{"formula": "GaMg11Se8S4", "sg": "P1", "case": "(100) face", "xc": "DFT (r2SCAN)", "surface energy σ [J m-2]": 0.5}
{"formula": "Zr30BeIn4CBi18", "sg": "P-31m", "case": "(10-10) face", "xc": "DFT (r2SCAN)", "surface energy σ [J m-2]": 1.0}
{"formula": "FeB-type manganese monoboride", "sg": "Pnma", "case": "(110) face", "xc": "DFT (r2SCAN)", "surface energy σ [J m-2]": 2.8}
{"formula": "Ga2BAs3", "sg": "Cmc21", "case": "(310) surface", "xc": "DFT (r2SCAN)", "surface energy σ [J m-2]": 0.7}
{"formula": "AlMgCsTe3", "sg": "C2/c", "case": "(001) face", "xc": "r2SCAN+rVV10", "surface energy σ [J m-2]": 0.2}
{"formula": "Al4NiFe3", "sg": "P4/mmm", "case": "(301) face", "xc": "DFT (r2SCAN)", "surface energy σ [J m-2]": 2.1}
{"formula": "La6Cs2Ge5Se7", "sg": "P-62m", "case": "(0001) face", "xc": "DFT (r2SCAN)", "surface energy σ [J m-2]": 0.2}
{"formula": "Al5P3Te3", "sg": "Cc", "case": "(13-3) face", "xc": "DFT (r2SCAN)", "surface energy σ [J m-2]": 0.7}